Relaxed structures from a DFT study of Rh on Ge's site in Ge (Fd-3m)

They can include metastable forms and reference structures, such as a clean host or a free molecule. Learned potentials proposed many of the starting structures, and made any amorphous part.

A periodic cell (Ge255Rh, charge -1, net moment 2 μB), relaxed in r2SCAN:
256
Lattice="-11.352 11.352 11.352 11.352 -11.352 11.352 11.352 11.352 -11.352" pbc="T T T"
Ge 11.349 11.352 -8.516
Ge 7.094 7.097 -7.094
Ge 12.748 7.114 -7.081
Ge 9.915 9.949 -7.095
Ge 8.516 5.678 -5.677
Ge 5.674 8.516 -5.675
Ge 11.329 8.536 -5.676
Ge 8.5 11.364 -5.675
Ge 5.67 14.194 -5.672
Ge 7.095 4.259 -4.259
Ge 12.763 4.276 -4.264
Ge 4.255 7.1 -4.252
Ge 9.929 7.101 -4.254
Ge 15.582 7.052 -4.31
Ge 7.089 9.938 -4.253
Ge 12.765 9.934 -4.258
Ge 4.253 12.773 -4.251
Ge 9.928 12.773 -4.255
Ge 17.018 5.666 -2.872
Ge 14.19 8.495 -2.862
Ge 8.511 2.839 -2.837
Ge 5.674 5.676 -2.839
Ge 11.339 5.675 -2.831
Ge 2.837 8.523 -2.828
Ge 8.509 8.516 -2.836
Ge 5.674 11.357 -2.83
Ge 2.841 14.194 -2.826
Ge 1.419 1.419 -1.419
Ge 7.092 1.421 -1.42
Ge 4.255 4.257 -1.419
Ge 9.923 4.258 -1.413
Ge 15.606 4.254 -1.438
Ge 7.091 7.095 -1.418
Ge 12.768 7.094 -1.426
Ge 4.254 9.948 -1.401
Ge 9.931 9.935 -1.418
Ge 1.423 12.776 -1.404
Ge 7.089 12.777 -1.408
Ge 4.258 15.611 -1.4
Ge 1.424 18.442 -1.408
Ge 2.837 -0.001 0.001
Ge 8.514 0.003 -0.001
Ge 19.865 0.001 -0.003
Ge 5.673 2.837 0.001
Ge 11.354 2.838 -0.007
Ge 17.025 2.84 -0.011
Ge 2.836 5.677 0
Ge 8.506 5.675 0.005
Ge 14.192 5.673 -0.011
Ge 0.001 8.518 0.002
Ge 5.675 8.514 0.002
Ge 11.353 8.513 -0.003
Ge 2.846 11.379 0.032
Ge 8.512 11.353 0.003
Ge 0.025 14.199 0.031
Ge 5.683 14.198 0.024
Ge 2.846 17.036 0.024
Ge 0 19.865 0.003
Ge 1.421 -1.422 1.423
Ge 7.098 -1.416 1.415
Ge 12.772 -1.415 1.417
Ge 18.443 -1.417 1.417
Ge 4.256 1.417 1.42
Ge 9.936 1.422 1.416
Ge 15.609 1.421 1.412
Ge 1.414 4.257 1.415
Ge 7.09 4.255 1.423
Ge 12.773 4.257 1.412
Ge 4.254 7.097 1.42
Ge 9.934 7.092 1.417
Ge 1.421 9.94 1.424
Ge 7.095 9.93 1.42
Ge -1.413 12.773 1.424
Ge 4.257 12.817 1.478
Ge 1.463 15.61 1.476
Ge 8.519 -2.832 2.835
Ge 14.187 -2.837 2.838
Ge 19.862 -2.833 2.837
Ge 5.674 -0.005 2.84
Ge 11.355 0.004 2.838
Ge 17.023 0.003 2.835
Ge 2.835 2.836 2.837
Ge 8.514 2.836 2.838
Ge 14.192 2.84 2.834
Ge -0.003 5.677 2.836
Ge 5.674 5.677 2.84
Ge 11.355 5.672 2.835
Ge 2.84 8.519 2.842
Ge 8.518 8.511 2.837
Ge 11.351 11.35 2.836
Ge 0.005 11.358 2.845
Ge 5.688 11.355 2.841
Ge -2.834 14.193 2.842
Ge 8.499 14.189 2.837
Ge 0.002 17.041 2.841
Ge 2.836 19.853 2.836
Ge 5.635 16.988 2.865
Ge 2.92 14.275 2.986
Ge 12.767 -4.256 4.257
Ge 4.254 -1.429 4.255
Ge 9.937 -1.414 4.256
Ge 15.606 -1.417 4.257
Ge 1.416 1.417 4.257
Ge 7.095 1.416 4.257
Ge 12.774 1.423 4.257
Ge 18.437 1.428 4.255
Ge -1.422 4.257 4.256
Ge 4.257 4.256 4.257
Ge 9.934 4.255 4.257
Ge 15.609 4.258 4.256
Ge -4.259 7.094 4.256
Ge 1.418 7.096 4.254
Ge 7.096 7.095 4.258
Ge 12.779 7.086 4.255
Ge -1.419 9.934 4.257
Ge 4.259 9.941 4.26
Ge 9.949 9.916 4.257
Ge 7.114 12.748 4.272
Ge 1.432 12.784 4.266
Ge -1.411 15.611 4.259
Rh 4.302 15.654 4.299
Ge 5.613 14.169 5.583
Ge 2.817 16.964 5.582
Ge 14.187 -5.673 5.678
Ge 5.673 -2.857 5.666
Ge 11.347 -2.838 5.678
Ge 2.837 -0.004 5.673
Ge 8.513 -0.004 5.678
Ge 14.188 0.002 5.679
Ge -0.003 2.838 5.675
Ge 5.678 2.835 5.678
Ge 11.353 2.837 5.679
Ge -2.841 5.674 5.677
Ge 2.839 5.677 5.673
Ge 8.516 5.674 5.677
Ge 14.193 5.671 5.68
Ge -5.678 8.511 5.677
Ge -0.002 8.512 5.676
Ge 5.677 8.516 5.675
Ge 11.364 8.5 5.676
Ge 8.536 11.329 5.677
Ge -2.841 11.35 5.675
Ge 2.835 11.353 5.687
Ge 0 14.187 5.687
Ge 7.053 15.582 7.043
Ge 12.767 -7.096 7.094
Ge 9.922 -4.264 7.087
Ge 7.088 -1.429 7.087
Ge 12.768 -1.418 7.099
Ge 4.255 1.416 7.093
Ge 9.933 1.417 7.099
Ge -4.26 4.258 7.1
Ge 1.422 4.256 7.089
Ge 7.099 4.256 7.099
Ge 12.772 4.254 7.101
Ge -7.094 7.092 7.1
Ge -1.42 7.094 7.094
Ge 4.258 7.096 7.093
Ge 9.937 7.09 7.099
Ge -4.259 9.933 7.094
Ge 1.418 9.928 7.095
Ge 7.1 9.929 7.099
Ge 12.773 9.929 7.096
Ge -1.425 12.77 7.095
Ge 4.277 12.762 7.089
Ge 9.934 12.766 7.094
Ge 14.188 -8.513 8.512
Ge 11.346 -5.674 8.51
Ge 8.511 -2.841 8.509
Ge -0.002 0.002 8.515
Ge 5.677 -0.005 8.51
Ge 11.355 0.003 8.523
Ge -2.841 2.839 8.52
Ge 2.838 2.836 8.512
Ge 8.522 2.838 8.523
Ge -5.677 5.675 8.524
Ge 0.006 5.675 8.507
Ge 5.675 5.675 8.514
Ge 11.356 5.674 8.522
Ge -8.514 8.513 8.52
Ge -2.838 8.515 8.513
Ge 2.838 8.511 8.515
Ge 8.516 8.509 8.516
Ge 5.674 11.338 8.522
Ge -5.678 11.359 8.507
Ge 0 11.352 8.512
Ge 2.838 14.19 8.486
Ge 8.496 14.19 8.49
Ge 9.921 -7.097 9.919
Ge 7.084 -4.267 9.912
Ge 12.767 -4.256 9.933
Ge 4.254 -1.431 9.919
Ge 9.931 -1.421 9.932
Ge 1.418 1.42 9.934
Ge 7.095 1.416 9.932
Ge -1.411 4.259 9.926
Ge 4.256 4.256 9.933
Ge -4.253 7.099 9.936
Ge 1.42 7.093 9.932
Ge 7.095 7.092 9.934
Ge -7.093 9.942 9.925
Ge -1.418 9.935 9.932
Ge 4.257 9.923 9.939
Ge 9.934 9.931 9.934
Ge 1.425 12.777 9.92
Ge 7.094 12.768 9.926
Ge 9.947 4.255 9.95
Ge 11.345 -8.513 11.344
Ge 8.508 -5.675 11.341
Ge 5.677 -2.842 11.341
Ge 2.838 -0.007 11.344
Ge -2.826 5.676 11.344
Ge -5.676 8.527 11.343
Ge 2.837 11.354 11.346
Ge 8.518 0.002 11.353
Ge -0.002 2.837 11.352
Ge 5.676 2.836 11.352
Ge 2.836 5.673 11.354
Ge 8.514 5.675 11.354
Ge 0.002 8.515 11.351
Ge 5.674 8.507 11.357
Ge 9.931 -9.932 12.769
Ge 7.092 -7.095 12.763
Ge 4.257 -4.259 12.763
Ge 9.93 -4.257 12.766
Ge 1.419 -1.421 12.769
Ge 7.095 -1.421 12.766
Ge -1.423 1.423 12.775
Ge 4.256 1.414 12.767
Ge -4.255 4.286 12.777
Ge 1.415 4.257 12.773
Ge 7.096 4.254 12.773
Ge -7.066 7.099 12.777
Ge -1.417 7.098 12.767
Ge 4.255 7.091 12.776
Ge 9.929 7.095 12.772
Ge 8.51 -8.511 14.187
Ge 5.676 -5.676 14.185
Ge 2.84 -2.842 14.186
Ge 8.513 -2.838 14.188
Ge 5.676 -0.002 14.187
Ge 2.835 2.835 14.189
Ge -0.006 5.675 14.192
Ge 5.676 5.674 14.192
Ge 4.257 -1.421 15.607
Ge 1.416 1.417 15.609
Ge 7.096 1.419 15.606
Ge -1.43 4.255 15.607
Ge 4.255 4.258 15.609
Ge -4.264 7.089 15.58
Ge 2.837 -0.002 17.027
Ge -0.005 2.838 17.025
Ge 5.676 2.84 17.024
Ge -2.858 5.674 17.018
Ge 4.255 1.424 18.441
Ge 0.002 -0.001 19.867

A periodic cell (Ge255Rh, charge -1), relaxed in HSE06:
256
Lattice="-11.372 11.372 11.372 11.372 -11.372 11.372 11.372 11.372 -11.372" pbc="T T T"
Ge 12.798 9.939 -9.926
Ge 11.382 11.233 -8.39
Ge 12.795 7.097 -7.098
Ge 7.126 12.79 -7.115
Ge 9.934 9.861 -7.018
Ge 8.525 5.676 -5.677
Ge 5.686 8.528 -5.685
Ge 8.525 11.361 -5.672
Ge 5.699 14.212 -5.69
Ge 11.375 8.471 -5.628
Ge 7.098 4.26 -4.259
Ge 12.8 4.256 -4.256
Ge 7.103 9.946 -4.253
Ge 12.795 9.941 -4.253
Ge 4.271 12.796 -4.267
Ge 9.947 7.068 -4.225
Ge 8.52 2.838 -2.837
Ge 14.23 2.84 -2.839
Ge 5.676 5.683 -2.84
Ge 11.377 5.661 -2.817
Ge 2.85 8.545 -2.848
Ge 8.525 8.52 -2.833
Ge 5.687 11.375 -2.838
Ge 11.37 11.368 -2.839
Ge 2.844 14.216 -2.845
Ge 7.089 1.425 -1.417
Ge 18.554 1.443 -1.4
Ge 4.238 4.271 -1.427
Ge 9.945 4.252 -1.409
Ge 15.657 4.26 -1.417
Ge 7.098 7.103 -1.417
Ge 12.8 7.099 -1.413
Ge 9.95 9.945 -1.417
Ge 4.265 9.958 -1.42
Ge 1.421 12.794 -1.422
Ge 7.111 12.796 -1.42
Ge 4.264 15.637 -1.422
Ge 8.52 0.005 -0.004
Ge 14.23 0.004 -0.003
Ge 2.768 0.054 0.003
Ge 5.656 2.843 0
Ge 11.376 2.843 0
Ge 17.092 2.843 0
Ge 2.768 5.633 -0.002
Ge 8.52 5.681 0.005
Ge 14.23 5.682 0.004
Ge 5.662 8.511 0.002
Ge 11.374 8.523 0.004
Ge 2.839 11.372 0.003
Ge 8.523 11.363 0.002
Ge 5.686 14.215 0
Ge 2.839 17.058 -0.003
Ge 0 19.906 0.008
Ge 19.967 0.025 0.058
Ge 1.255 4.106 1.262
Ge 7.098 -1.417 1.417
Ge 12.8 -1.413 1.414
Ge 18.497 -1.414 1.425
Ge 4.239 1.415 1.428
Ge 9.945 1.433 1.41
Ge 15.657 1.426 1.417
Ge 7.089 4.261 1.418
Ge 12.801 4.267 1.424
Ge 4.219 7.076 1.406
Ge 9.947 7.104 1.423
Ge 1.415 9.948 1.419
Ge 7.094 9.938 1.421
Ge -1.423 12.793 1.429
Ge 4.264 12.793 1.422
Ge 9.949 12.786 1.422
Ge 1.421 15.636 1.422
Ge -1.42 18.478 1.424
Ge 4.265 18.473 1.421
Ge -1.218 1.315 1.527
Ge 8.525 -2.834 2.833
Ge 5.676 0.003 2.84
Ge 11.377 0.025 2.818
Ge 17.068 -0.003 2.846
Ge -2.776 2.786 2.817
Ge 2.768 2.841 2.79
Ge 8.52 2.848 2.838
Ge 14.23 2.846 2.839
Ge -0.014 5.631 2.788
Ge 5.659 5.679 2.836
Ge 11.374 5.691 2.848
Ge -2.838 8.527 2.839
Ge 2.834 8.519 2.838
Ge 8.523 8.524 2.844
Ge 0.002 11.371 2.849
Ge 5.683 11.368 2.843
Ge 11.374 11.367 2.844
Ge 2.844 14.214 2.845
Ge -0.002 17.054 2.847
Ge 2.849 19.886 2.848
Ge -2.849 14.213 2.852
Ge -2.847 19.887 2.855
Ge 9.947 -1.382 4.225
Ge 4.219 4.249 4.233
Ge 1.409 7.072 4.229
Ge 12.795 -4.255 4.254
Ge 4.263 -1.424 4.267
Ge 15.64 -1.42 4.263
Ge 1.426 1.397 4.277
Ge 7.098 1.426 4.26
Ge 12.8 1.43 4.256
Ge -1.428 4.253 4.257
Ge 9.947 4.266 4.261
Ge 15.66 4.267 4.254
Ge -4.257 7.107 4.264
Ge 7.092 7.101 4.258
Ge 12.796 7.118 4.275
Ge -1.425 9.95 4.266
Ge 4.26 9.943 4.262
Ge 9.947 9.949 4.266
Ge -4.278 12.795 4.278
Ge 1.427 12.792 4.271
Ge 7.108 12.79 4.265
Ge -1.422 15.633 4.27
Ge 4.27 15.634 4.268
Ge -4.269 18.468 4.269
Ge 11.375 -2.785 5.629
Ge 5.686 -2.842 5.685
Ge 2.849 -0.005 5.702
Ge 8.525 0.01 5.677
Ge 14.22 0.007 5.681
Ge 0 2.836 5.681
Ge 5.662 2.845 5.668
Ge 11.374 2.846 5.68
Ge -2.838 5.682 5.684
Ge 2.834 5.681 5.676
Ge 8.523 5.687 5.681
Ge 14.227 5.687 5.679
Ge -5.686 8.528 5.685
Ge -0.001 8.511 5.668
Ge 5.686 8.53 5.687
Ge 11.371 8.547 5.705
Ge -2.85 11.371 5.691
Ge 2.855 11.371 5.693
Ge 8.534 11.377 5.689
Ge 0.002 14.212 5.692
Ge 5.699 14.218 5.69
Ge 2.847 17.051 5.691
Ge 9.934 -4.175 7.019
Ge 7.126 -7.104 7.115
Ge 12.798 -7.083 7.096
Ge 4.268 -4.266 7.109
Ge 15.635 -4.262 7.105
Ge 7.103 -1.41 7.103
Ge 12.795 -1.41 7.098
Ge -1.42 1.419 7.109
Ge 4.265 1.422 7.115
Ge 9.95 1.426 7.102
Ge -4.264 4.268 7.108
Ge 1.415 4.262 7.105
Ge 7.094 4.264 7.095
Ge 12.799 4.266 7.101
Ge -7.112 7.115 7.111
Ge -1.425 7.109 7.107
Ge 4.26 7.105 7.1
Ge 9.947 7.109 7.106
Ge 1.424 9.94 7.097
Ge -4.28 9.957 7.115
Ge 7.115 9.952 7.109
Ge -1.425 12.792 7.112
Ge 4.288 12.791 7.118
Ge 11.382 -5.547 8.39
Ge 5.696 -5.683 8.527
Ge 2.847 -2.848 8.536
Ge 8.525 -2.829 8.518
Ge 5.687 0.005 8.533
Ge 11.37 0.004 8.525
Ge -2.841 2.845 8.529
Ge 2.839 2.846 8.529
Ge 8.523 2.845 8.521
Ge -5.689 5.69 8.529
Ge 0.002 5.691 8.528
Ge 5.683 5.686 8.525
Ge 11.374 5.687 8.524
Ge -2.85 8.534 8.528
Ge 2.855 8.536 8.528
Ge 8.534 8.531 8.534
Ge -5.713 11.379 8.537
Ge 0.002 11.367 8.524
Ge 5.733 11.392 8.549
Ge 8.595 -8.471 8.555
Ge 14.14 -8.526 8.583
Ge 10.154 -7 9.845
Ge 7.125 -4.271 9.947
Ge 12.798 -4.252 9.926
Ge 9.952 -1.42 9.948
Ge 9.949 4.265 9.944
Ge 1.427 7.114 9.949
Ge 7.108 7.107 9.948
Ge -1.425 9.954 9.949
Ge 4.288 9.961 9.948
Ge 1.429 12.791 9.948
Ge 4.27 -1.424 9.953
Ge 1.421 1.421 9.951
Ge 7.111 1.423 9.953
Ge -1.423 4.271 9.95
Ge 4.264 4.265 9.95
Ge -4.278 7.12 9.952
Ge 12.787 7.111 9.953
Ge -7.153 9.982 9.967
Ge 9.944 9.958 9.962
Ge 12.626 -9.791 10.111
Ge 8.595 -5.711 11.315
Rh 11.077 -8.528 11.373
Ge 5.698 -2.847 11.369
Ge 11.372 -2.848 11.365
Ge 2.844 -0.002 11.373
Ge 8.531 0 11.375
Ge -0.004 2.843 11.372
Ge 5.686 2.843 11.372
Ge 11.368 2.843 11.372
Ge -2.849 5.695 11.371
Ge 2.844 5.688 11.372
Ge 8.531 5.686 11.37
Ge -5.71 8.547 11.37
Ge 0.002 8.535 11.369
Ge 5.699 8.533 11.375
Ge 7.182 -7.128 12.773
Ge 4.288 -4.275 12.797
Ge 9.944 -4.271 12.782
Ge 1.427 -1.428 12.796
Ge 7.108 -1.421 12.797
Ge 4.264 1.421 12.794
Ge -4.261 4.262 12.793
Ge 1.421 4.265 12.793
Ge 7.111 4.263 12.791
Ge -1.422 7.113 12.79
Ge 4.27 7.11 12.791
Ge 5.733 -5.706 14.195
Ge 2.854 -2.85 14.216
Ge 5.683 0 14.219
Ge -2.841 2.841 14.215
Ge 2.839 2.84 14.215
Ge -5.685 5.683 14.21
Ge -0.002 5.69 14.212
Ge 5.687 5.681 14.212
Ge 2.847 8.534 14.208
Ge 4.26 -1.419 15.645
Ge 1.415 1.424 15.64
Ge -1.42 4.267 15.635
Ge 4.265 4.264 15.63
Ge -4.269 7.112 15.626
Ge -2.847 5.697 17.044
Ge 2.849 5.691 17.043
Ge 2.834 0.006 17.069
Ge 5.662 2.841 17.077
Ge 0 2.85 17.064
Ge 1.408 -1.386 18.516
Ge -1.428 1.433 18.488
Ge 4.218 1.438 18.512
Ge 2.834 -2.833 19.907
Ge -0.013 0.056 19.957

A periodic cell (Ge255Rh, charge +1), relaxed in r2SCAN:
256
Lattice="-11.352 11.352 11.352 11.352 -11.352 11.352 11.352 11.352 -11.352" pbc="T T T"
Ge 12.772 9.929 -9.931
Ge 7.093 7.094 -7.094
Ge 12.77 7.093 -7.094
Ge 9.925 9.938 -7.1
Ge 7.099 12.764 -7.1
Ge 8.515 5.677 -5.677
Ge 14.19 5.674 -5.673
Ge 5.676 8.515 -5.677
Ge 11.356 8.519 -5.681
Ge 8.515 11.354 -5.674
Ge 5.68 14.195 -5.681
Ge 7.095 4.257 -4.256
Ge 12.769 4.257 -4.257
Ge 4.256 7.095 -4.257
Ge 9.93 7.099 -4.26
Ge 7.093 9.932 -4.256
Ge 4.26 12.769 -4.26
Ge 2.827 2.848 -2.827
Ge 8.514 2.838 -2.837
Ge 14.188 2.838 -2.838
Ge 5.679 5.68 -2.841
Ge 11.353 5.679 -2.84
Ge 17.026 5.674 -2.835
Ge 2.841 8.518 -2.841
Ge 8.515 8.516 -2.839
Ge 5.677 11.354 -2.838
Ge 2.839 14.192 -2.84
Ge 5.673 17.029 -2.836
Ge 2.835 19.865 -2.836
Ge 7.095 1.42 -1.417
Ge 1.374 1.463 -1.374
Ge 4.259 4.259 -1.42
Ge 9.931 4.259 -1.42
Ge 15.606 4.255 -1.417
Ge 1.42 7.098 -1.421
Ge 7.096 7.095 -1.419
Ge 12.769 7.095 -1.418
Ge 4.256 9.935 -1.418
Ge 9.932 9.933 -1.417
Ge 1.419 12.77 -1.42
Ge 7.094 12.772 -1.418
Ge 4.256 15.608 -1.418
Ge 1.416 18.445 -1.418
Ge 2.827 0.01 0.011
Ge 8.513 0 0.001
Ge 14.188 0 0.001
Ge 19.875 0.01 -0.01
Rh -0.001 2.838 0
Ge 5.675 2.838 0.001
Ge 11.351 2.838 0
Ge 17.027 2.838 0
Ge 2.826 5.666 -0.01
Ge 8.514 5.676 0.001
Ge 14.188 5.676 0
Ge -0.001 8.514 0
Ge 5.67 8.509 -0.005
Ge 11.351 8.514 0
Ge 8.51 11.35 -0.002
Ge 2.837 11.353 0.001
Ge -0.001 14.19 0
Ge 5.675 14.19 0
Ge 2.836 17.027 0
Ge -0.001 19.866 0
Ge 7.095 -1.419 1.419
Ge 12.768 -1.419 1.419
Ge 18.451 -1.414 1.426
Ge 4.259 1.417 1.422
Ge 9.931 1.417 1.421
Ge 15.606 1.421 1.418
Ge -1.376 1.463 1.375
Ge 1.374 4.213 1.376
Ge 7.095 4.256 1.418
Ge 12.771 4.259 1.421
Ge 18.442 4.259 1.421
Ge -1.422 7.099 1.422
Ge 4.251 7.09 1.426
Ge 9.933 7.095 1.419
Ge 15.606 7.095 1.419
Ge 1.417 9.935 1.418
Ge 7.091 9.929 1.421
Ge -1.421 12.77 1.421
Ge 4.256 12.772 1.419
Ge 9.93 12.769 1.419
Ge 1.42 15.609 1.421
Ge -1.419 18.445 1.418
Ge 4.256 18.445 1.419
Ge 2.841 -2.843 2.842
Ge 8.515 -2.84 2.839
Ge 14.19 -2.836 2.836
Ge 0.009 0.01 2.828
Ge 5.679 -0.004 2.842
Ge 11.353 -0.003 2.841
Ge 17.026 0.002 2.836
Ge -2.829 2.848 2.828
Ge 2.827 2.827 2.829
Ge 8.514 2.838 2.839
Ge 14.188 2.838 2.838
Ge -0.012 5.665 2.828
Ge 5.676 5.674 2.836
Ge 11.349 5.678 2.841
Ge -2.843 8.518 2.842
Ge 2.835 8.515 2.836
Ge 8.512 8.512 2.836
Ge -0.001 11.353 2.839
Ge 5.673 11.351 2.836
Ge -2.842 14.192 2.841
Ge 2.84 14.188 2.841
Ge -0.001 17.027 2.838
Ge -2.837 19.865 2.836
Ge 7.093 -4.256 4.256
Ge 12.77 -4.257 4.256
Ge 4.256 -1.419 4.258
Ge 9.93 -1.422 4.261
Ge 15.607 -1.42 4.259
Ge 1.42 1.417 4.261
Ge 7.095 1.419 4.257
Ge 12.769 1.42 4.258
Ge -1.422 4.259 4.261
Ge 4.251 4.264 4.253
Ge 9.933 4.256 4.258
Ge 15.606 4.257 4.257
Ge -4.259 7.095 4.258
Ge 1.425 7.09 4.252
Ge 7.095 7.096 4.258
Ge 12.772 7.098 4.261
Ge -1.42 9.935 4.258
Ge 4.257 9.934 4.259
Ge 9.932 9.933 4.256
Ge -4.262 12.769 4.261
Ge 1.417 12.772 4.258
Ge 7.094 12.771 4.256
Ge -1.42 15.608 4.258
Ge 4.259 15.611 4.261
Ge 14.193 -5.672 5.672
Ge 5.677 -2.84 5.678
Ge 11.356 -2.843 5.681
Ge 2.84 -0.004 5.681
Ge 8.515 -0.001 5.678
Ge 14.19 0.002 5.675
Ge -0.001 2.838 5.676
Ge 5.67 2.833 5.672
Ge 11.351 2.838 5.677
Ge -2.843 5.68 5.681
Ge 2.835 5.674 5.678
Ge 8.511 5.674 5.674
Ge 14.187 5.677 5.678
Ge -5.679 8.516 5.678
Ge -0.006 8.509 5.672
Ge 5.673 8.512 5.675
Ge 11.345 8.519 5.681
Ge 8.509 11.348 5.672
Ge -2.84 11.354 5.679
Ge 2.835 11.351 5.675
Ge -5.682 14.196 5.682
Ge -0.001 14.19 5.676
Ge 5.68 14.184 5.681
Ge 7.099 -7.088 7.1
Ge 12.772 -7.093 7.092
Ge 4.255 -4.256 7.095
Ge 9.925 -4.262 7.1
Ge 1.417 -1.419 7.097
Ge 7.093 -1.418 7.095
Ge 12.77 -1.418 7.096
Ge -1.419 1.421 7.097
Ge 4.256 1.419 7.097
Ge 9.932 1.42 7.096
Ge -4.258 4.257 7.097
Ge 1.416 4.256 7.097
Ge 7.09 4.259 7.092
Ge 12.769 4.256 7.095
Ge -7.095 7.094 7.094
Ge -1.42 7.095 7.097
Ge 4.257 7.096 7.097
Ge 9.932 7.093 7.095
Ge -4.257 9.932 7.095
Ge 1.42 9.929 7.092
Ge 7.094 9.932 7.095
Ge -7.101 12.764 7.101
Ge -1.419 12.772 7.095
Ge 4.254 12.771 7.095
Ge 9.93 12.769 7.092
Ge 8.523 -8.525 8.524
Ge 11.362 -5.687 8.524
Ge 2.838 -2.84 8.516
Ge 8.515 -2.837 8.516
Ge -0.001 0 8.516
Ge 5.677 -0.001 8.517
Ge 11.351 0.001 8.515
Ge -2.839 2.838 8.515
Ge 2.837 2.838 8.516
Ge 8.51 2.836 8.512
Ge -0.001 5.676 8.516
Ge 5.673 5.674 8.514
Ge 11.351 5.675 8.514
Ge -2.84 8.516 8.517
Ge 2.835 8.512 8.514
Ge 8.509 8.509 8.511
Ge -0.003 11.349 8.512
Ge 5.671 11.348 8.511
Ge -5.676 11.354 8.516
Ge 7.099 -4.262 9.926
Ge 4.259 -1.423 9.932
Ge 9.933 -1.418 9.935
Ge 1.419 1.417 9.933
Ge 7.094 1.42 9.934
Ge -1.422 4.259 9.933
Ge 4.256 4.256 9.935
Ge 9.93 4.257 9.932
Ge -4.262 7.098 9.931
Ge 1.417 7.095 9.935
Ge 7.094 7.093 9.934
Ge -7.101 9.938 9.926
Ge -1.419 9.933 9.934
Ge 4.254 9.933 9.934
Ge 9.93 9.929 9.932
Ge 1.418 12.769 9.932
Ge 7.09 12.769 9.932
Ge 9.975 -7.139 9.976
Ge 5.68 8.519 11.347
Ge 8.524 -5.686 11.363
Ge 5.68 -2.843 11.358
Ge 2.84 -0.003 11.354
Ge 8.513 0.001 11.353
Ge -0.001 2.838 11.352
Ge 5.675 2.838 11.353
Ge -2.842 5.679 11.355
Ge 2.839 5.679 11.351
Ge 8.513 5.675 11.353
Ge -5.682 8.519 11.358
Ge -0.001 8.514 11.352
Ge 1.417 -1.419 12.77
Ge 7.094 -1.418 12.771
Ge 4.256 1.419 12.771
Ge -4.258 4.256 12.77
Ge 1.419 4.259 12.772
Ge 7.094 4.256 12.771
Ge -1.42 7.095 12.77
Ge 4.259 7.098 12.774
Ge 5.671 -5.673 14.194
Ge 2.835 -2.836 14.191
Ge -0.001 0 14.189
Ge 5.673 0.002 14.191
Ge -2.839 2.838 14.189
Ge 2.837 2.838 14.189
Ge -5.675 5.674 14.191
Ge -0.001 5.676 14.189
Ge 5.677 5.677 14.189
Ge 4.257 -1.42 15.609
Ge 1.417 1.421 15.607
Ge -1.419 4.256 15.608
Ge 4.256 4.257 15.608
Ge 2.835 0.002 17.027
Ge -0.001 2.838 17.028
Ge -2.837 5.674 17.027
Ge 1.425 -1.414 18.452
Ge -0.012 0.01 19.877
